the SiH₂I adsorbate on the Si termination of hexagonal MoSi₂(10-11) was studied in rev-vdW-DF2 (remark: the surface itself rearranges; some starts fell apart, so it may be short-lived), where its minimum Si(ads)-Si(surf) bond distance equals 2.33 Å, its minimum adsorbate–surface Si–Mo distance equals 2.65 Å, its minimum adsorbate–surface H–Mo distance equals 1.83 Å, its largest Si-H bond length inside the adsorbate equals 1.68 Å and its Si–I bond length in the adsorbate equals 2.53 Å.
adsorbed SiHF₂ on Si–Ti-terminated C54-TiSi₂(131) (lattice constants ordered a < b < c) was studied in rev-vdW-DF2, where its minimum Si(ads)-Si(surf) bond distance equals 2.48 Å, its minimum adsorbate–surface Si–Ti distance equals 2.67 Å, its minimum adsorbate–surface H–Ti distance equals 1.91 Å, its minimum adsorbate–surface F–Ti distance equals 2.15 Å, its largest F-Si bond length inside the adsorbate equals 1.77 Å and its Si–H bond length in the adsorbate equals 1.65 Å.